1. ethylenediamine-promoted aqueous Si-Si hydrolysis in Si(SiH₃)F₂-SiH₃ (Si cluster model), associative pathway, 3 additional explicit waters, etchant concentration 1 mol/L: PBE0-D3(BJ)/SMD//B3LYP-D4 (remark: this method missed its lab check; the change with temperature is unreliable) log10 of the Eyring rate per bond in s⁻¹ (80 °C, 1 mol/L of etchant) 7.5
2. polar orthorhombic (Pca21) HfO2 with Y on 3.12% of the cation sites and Nb on 3.12% of the cation sites, stress-free, one quasi-random Hf30YNbO64 cell, uniform polarization reversal with oxygen crossing the cation planes, through Pbcm: r²SCAN+rVV10 mean travel of the anions relative to the cations 0.691 Å, effective charge of an anion over its travel -2.04 e
3. reaction [Co(H₂O)₆]³⁺ + C₂H₃O₂⁻ ⇌ [Co(C₂H₃O₂)(H₂O)₅]²⁺ + H₂O in aqueous solution, ligand, in any protonation state: acetate: DLPNO-CCSD(T)/CBS//B3LYP-D4 plus ωB97M-V/SMD solvation with no outer waters (remark: the same calculation in ωB97M-V/SMD missed its lab check; the method's mean absolute error on like measurements is 9.5 log units) log10 of the binding constant at 25 °C 19.2
4. an antiparallel bilayer of SnS2 in AbC AcB stacking, under a vertical pressure of 4 GPa, sites lettered from the bottom, anions in capitals: optB86b-vdW (remark: not checked against measurements) electrostatic potential step (vacuum above minus below) 58.1 mV, interlayer shear mode of rigid layers 34.5 cm-1, interlayer breathing mode of rigid layers 55.8 cm-1, mean electrostatic potential at the upper layer's atoms minus the lower's 58.0 mV